First-principles data

Q: What does r2SCAN give for the (10$\bar{1}$1) surface of rhombohedral BaMg$_2$Ag$_2$Ga$_2$ [R$\bar{3}$m, rhombohedral] (7.8 Å slab)?
A: The work function is 3.78 eV.

Task: estimate the r2SCAN result for monoclinic Pd$_6$Cu$_6$InSn$_2$ [C2/m, monoclinic].
Answer: volume 14.8 Å³/atom